First-principles data

| compound | symmetry | case | method | remark | result |
|---|---|---|---|---|---|
| rhombohedral Sc3ZrAl8 intermetallic | R3m | (01-12) slab, terminated by 6 Al, with ScZr beneath | r2SCAN | - | E_vac − EF 4.3 eV |
| CaFe2O4-type strontium yttrium oxide | - | Mg on the Y site (Mg_{Y}), 4c lattice site at (0.08, 0.25, 0.39) in reduced coordinates | r²SCAN with HSE06 band edges | - | luminescence band width at 300 K for capture of an electron by the defect with charge 0 0.65 eV |
| antiperovskite Co3CuN | - | (110) slab, CoCuN-terminated, with 2 Co beneath and, on the other side, terminated by 2 Co, with CoCuN beneath | r2SCAN | - | average surface energy 2.13 J/m2; mean direction-averaged surface stress (tensile positive) 1.8 N/m |
| triclinic C19H13BrO3S | P-1 | Cl on the O site (Cl_{O}), atomic position 2i: 0.25, 0.84, 0.4 | HSE06 | - | (1+/0) CTL above the VBM 0.62 eV; (1+/0) CTL below the CBM 2.90 eV; (0/1−) CTL above the VBM 1.48 eV; (0/1−) CTL below the CBM 2.04 eV |
| Ru2Pt3 | R-3m | (01-12) surface, ending in Ru over Pt | r2SCAN | - | mean of the two principal surface stresses (tension positive) 4.4 N/m |
| RhZn13 | C2/m | (001) surface, ending in Zn over Zn and 2 Zn | r2SCAN | - | E_vac − EF 4.1 eV |
| tetragonal AgIn3P2Te2 | P-4m2 | (114) slab, In-terminated, with PTe beneath | r²SCAN+rVV10 | - | vertical relaxation of surface indium (negative towards the centre of the slab) -0.63 Å |
| MgGa4O7 | C2/c | Mg on Ga's site, site 8f at 0.12 0.44 0.71 | HSE06 | - | (1+/0) CTL above the VBM 0.90 eV; (1+/0) CTL below the CBM 3.60 eV; (0/1−) CTL above the VBM 1.08 eV; (0/1−) CTL below the CBM 3.43 eV |
| monoclinic Cd3O2S | Cc | O vacancy defect (Vac_{O}), position 4a, x/a = 0.41, y/b = 0.26, z/c = 0.64 | DD-RSH-CAM | further charges may be stable | (2+/1+) CTL above the VBM 1.53 eV; (2+/1+) CTL below the CBM 0.05 eV; (1+/0) CTL above the VBM 1.56 eV; (1+/0) CTL below the CBM 0.01 eV |
| tetragonal praseodymium cobalt phosphide PrCo2P2 | I4/mmm | (001) slab, terminated by a half layer of Pr, with P beneath | r2SCAN | - | vertical relaxation of surface praseodymium (negative towards the centre of the slab) -0.35 Å |
| monoclinic OsSbSe | P2_1/c | Sb vacancy defect (Vac_{Sb}) | r²SCAN with HSE06 band edges | - | (1−/2−) CTL above the VBM 1.18 eV; (1−/2−) CTL below the CBM 0.61 eV; (2−/3−) CTL above the VBM 1.46 eV; (2−/3−) CTL below the CBM 0.33 eV |
| Sr3In(BO3)3 | R-3 | (31-42) surface, ending in SrO (out of Sr3B3O5) over O, O, Sr2B3O4 (out of Sr3B3O5) and 2 O | r2SCAN | - | specific surface energy 1.2 J/m2 |